Computed values

crystal	symmetry	case	theory	result
Sc2RhPd	P4/mmm	-	PBEsol	min. optical phonon freq. at Γ (imag. as negative) 102.0 cm^-1
TaW2Mo5	I4/mmm, #139	-	PBEsol	min. optical phonon freq. at Γ (imag. as negative) 122.6 cm^-1
In2AlNAs2	Cm, #8	-	PBEsol	min. optical phonon freq. at Γ (imag. as negative) 61.05 cm^-1
MgSc2CAs	P4/mmm, #123	using the MgSc2CSb cell parameters	r2SCAN	min. optical phonon freq. at Γ (imag. as negative) 76.46 cm^-1
AgCuHgSiSe4	I-4	-	PBEsol	min. optical phonon freq. at Γ (imag. as negative) 24.81 cm^-1
HgCdSe2	Cm, #8	-	Stillinger-Weber (force field)	min. optical phonon freq. at Γ (imag. as negative) 53.25 cm^-1
Hg4MgSeTe4	R3m, #160	-	N12	min. optical phonon freq. at Γ (imag. as negative) 16.76 cm^-1
Se	C2/m	at 2 GPa	rVV10	min. optical phonon freq. at Γ (imag. as negative) 69.39 cm^-1
hexagonal diamond elemental silicon	P6_3/mmc, #194	+1% biaxial strain parallel to (11-20)	LDA	min. optical phonon freq. at Γ (imag. as negative) 98.64 cm^-1
Sr2InTaO6	Fm-3m, #225	using the Sr2FeTaO6 cell parameters	PBEsol	min. optical phonon freq. at Γ (imag. as negative) -213.6 cm^-1
In3GaAlP5	Cm, #8	-	PBEsol	min. optical phonon freq. at Γ (imag. as negative) 61.06 cm^-1
hafnium zirconate (HfZrO4)	I-4m2, #119	under 5 GPa pressure	r2SCAN	min. optical phonon freq. at Γ (imag. as negative) 130.2 cm^-1; lattice thermal conductivity (κxx + κyy + κzz)/3 at 300 K 13.34 W m⁻¹ K⁻¹; phonon thermal conductivity κph in the plane normal to c at 300 K 16.75 W m⁻¹ K⁻¹; lattice thermal conductivity κL along c at 300 K 6.505 W m⁻¹ K⁻¹; average lattice thermal conductivity of the isotopically pure crystal at 300 K 13.41 W m⁻¹ K⁻¹